compound & case & method & remark & ²⁷Al nuclear quadrupole coupling constant (NQCC) [MHz] & η & Voronoi spin population of the atom [electrons] \\
\hline
aluminum nitride & nearest-neighbor O_N–Si_Al pair, charge +1, spin 1/2, about Cs symmetry, nucleus: Al with 4 N at 1.87 to 1.90 Å, 6.38 Å from the atom with the most spin, mean of 2 alike & DFT-HSE06 & this charge is never the stable one & 2.09 & 0.41 & 0.001 \\